DFT results

a Ga vacancy near the interface of SiO2 on the polar faces of GaN, 5.9 Å into the GaN from interface 1, the Ga face, (0001), of GaN against SiO2, at a site bonded to 4 N
functional: TASK
remark: one site in one model; one charge is only metastable; the defect moves or rebonds away from this site; not converged with the cell's size; an unsure charge correction; the same calculation in HSE06 missed its lab check
+4/+3 trap level above the GaN valence band edge: -0.35 eV

an N dangling bond (backed by two Si) near the interface of Si3N4 on the polar faces of GaN, 1.8 Å into the amorphous Si3N4 from interface 2, the N face, (000-1), of GaN against Si3N4
functional: HISS
remark: one site in one model; the same calculation in HSE06 missed its lab check
0/-1 trap level above the GaN valence band edge: 1.85 eV

C on N's site near the interface of pseudomorphic Al0.25Ga0.75N on GaN(0001), 3.6 Å into the Al0.25Ga0.75N from interface 1, the Ga face, (0001), of GaN against Al0.25Ga0.75N
functional: HISS
remark: one site in one model; the same calculation in HSE06 missed its lab check
+1/0 trap level above the GaN valence band edge: 0.45 eV
0/-1 trap level above the GaN valence band edge: 1.27 eV

near-interfacial nitrogen vacancy in the Al₂O₃/GaN(0001) system, d = 0.9 Å into GaN, interface 2: N-polar GaN(000-1)/Al₂O₃
functional: TASK
remark: one site in one model; a lower state of another sort isn't counted; the same calculation in HSE06 missed its lab check
+3/+1 trap level above the GaN valence band edge: 0.27 eV

missing nitrogen atom near the interface of Al₀.₅Ga₀.₅N coherently grown on GaN(0001), d = 3.6 Å from interface 2 into GaN, (000-1) N-face of GaN abutting Al₀.₅Ga₀.₅N, NN: 4 Ga
functional: TASK
remark: one site in one model; the same calculation in HSE06 missed its lab check
+1/0 trap level above the GaN valence band edge: 2.68 eV
0/-1 trap level above the GaN valence band edge: 2.73 eV

an N vacancy with added H near the interface of HfO2 on GaN(0001), 1.5 Å into the GaN from interface 1, the Ga face, (0001), of GaN against HfO2
functional: HISS
remark: one site in one model; the passivant doesn't stay bonded at the defect; includes a wider rearrangement of the stack; its depth differs with its charge; the same calculation in HSE06 missed its lab check
+4/+2 trap level above the GaN valence band edge: 2.55 eV
+2/0 trap level above the GaN valence band edge: 3.42 eV

V_Ga near the Al₂SiO₅/GaN(0001) interface, d = 6.1 Å from interface 1 into GaN, (0001) Ga-face of GaN abutting Al₂SiO₅, NN: 4 N
functional: TASK
remark: one site in one model; the same calculation in HSE06 missed its lab check
0/-1 trap level above the GaN valence band edge: 0.93 eV
-1/-2 trap level above the GaN valence band edge: 1.34 eV
-2/-3 trap level above the GaN valence band edge: 1.77 eV